Simulation summary

formula; symmetry; method; result
Mg6NiO8; Fm-3m, #225; r2SCAN+U; "stiffness coefficient c11 297 GPa; stiffness coefficient c12 84.3 GPa; stiffness coefficient c44 123 GPa"
SrFeIrO6; P312; r2SCAN+U; bulk modulus K 99 GPa
Ba2SrCrN4; Pmmn, #59; r2SCAN shifted to the HSE06 gap; "refractive index along the a axis at 589 nm 2.73; RI at 589 nm (along b) 2.83; index of refraction along c at a wavelength of 589 nm 2.68"
TiNbSe4; P2/m, #10; r2SCAN+rVV10; "shortest Ti–Se distance 2.55 Å; shortest Nb–Se distance 2.58 Å"
La2Pd2SbP; P-6m2, #187; hybrid DFT (HSE06); calculated energy band gap 0.00 eV
Hf10VSnSb4; I422, #97; DFT (r2SCAN); "Hf 5d partial density of states at the Fermi level per eV per Hf atom 0.82; V 3d partial density of states at the Fermi level per eV per V atom 0.84; Sn 5s partial density of states at the Fermi level per eV per Sn atom 0.010; Sn 5p partial density of states at the Fermi level per eV per Sn atom 0.081; Sb 5s partial density of states at the Fermi level per eV per Sb atom 0.011; Sb 5p partial density of states at the Fermi level per eV per Sb atom 0.086"
Cs2Mn3S4; Ibam; DFT (r2SCAN); asymptotic Curie temperature -1620 K
Nb4VO12; P1, #1; r2SCAN+U shifted to the HSE06 gap; "threshold energy for direct absorption of 1 per micrometer 3.19 eV; calculated onset–gap separation (E_onset − E_gap) 0.13 eV; threshold energy for direct absorption of 10 per micrometer 4.59 eV; direct absorption coefficient at 589 nm 0.00 per μm; ideal PCE at 0.5 μm absorber thickness (direct transitions only) 1.9 %"
Nb3MoCo2; Fmm2, #42; DFT (r2SCAN); "mean Bader effective charge Q_B of Nb 0.74 e; mean Bader effective charge Q_B of Mo -0.08 e; mean Bader effective charge Q_B of Co -1.08 e"
SrSc4Te6; Cmcm, #63; r2SCAN+rVV10; density of states at the Fermi level 0.50 per eV per atom
Ca2AgAuP2; P-6m2, #187; DFT (r2SCAN); "L* (CIELAB colour) 74; CIELAB a* -5; b* 1; CIELAB chroma C* 5"
HfZr2Ni2AuZn3; Amm2, #38; DFT (r2SCAN); average volume per atom 16.2 A^3/atom